Simulation summary

cubic ordered InAs0.875P0.125 [F-43m]; r2SCAN+rVV10; magnetic moment per atom 0.0 Bohr magnetons per atom
AlTi4N3 [P63/mmc]; r2SCAN+rVV10; magnetic moment per atom 0.0 Bohr magnetons per atom
trigonal gadolinium oxyselenide [P-3m1]; r2SCAN; magnetic moment per atom 0.0 Bohr magnetons per atom
orthorhombic ordered Mg0.5Zn0.5Te [Pmn21]; r2SCAN+rVV10; magnetic moment per atom 0.0 Bohr magnetons per atom
rhombohedral palladium rhodium oxide (PdRhO2) [R-3m]; HSE06; magnetic moment per atom 0.0 Bohr magnetons per atom
trigonal CaZnTeS [P3m1]; r2SCAN; magnetic moment per atom 0.0 Bohr magnetons per atom
hexagonal barium lead oxide (BaPb3O4) [P-62c]; HSE06; magnetic moment per atom 0.0 Bohr magnetons per atom
hexagonal Ba3Ta6Si4O26 [P-62m]; HSE06; magnetic moment per atom 0.0 Bohr magnetons per atom